First-principles data

## Ga dangling bond back-bonded to three N atoms near the interface of SiO2 on the polar faces of Al0.25Ga0.75N, 0.6 Å into the Al0.25Ga0.75N from interface 1, the metal face, (0001), of Al0.25Ga0.75N against SiO2, total charge 0, reaction: among the atoms of Ga• + H2O, a step that breaks Ga-O and O-H and forms Al-O, Ga-H, Ga-O and Ga-O
HSE06 hybrid DFT results
remark: one path at one site in one model; a more direct path may be much lower; an end point may not be fully relaxed; may include a change elsewhere in the stack; more than one step, with one saddle converged; not checked against measurements
transition-state energy, E_TS, with the bare neutral dangling bond and H2O in the gas phase as the energy zero: 0.51 eV

## dangling bond of O3≡Si• type near the SiO2/Si0.75Ge0.25(001) interface (Si0.75Ge0.25 strained to Si), 3.6 Å into the amorphous SiO2 from interface 2, total charge 0, reaction: Si• + H2O → Si-OH + H
HSE06 hybrid DFT results
remark: one path at one site in one model; the bonds that change differ from those named; the released atom ends up bonded, not free; not checked against measurements
transition-state energy, E_TS, with the bare neutral dangling bond and H2O in the gas phase as the energy zero: 0.40 eV
E_FS relative to neutral DB + H2O(g): -1.58 eV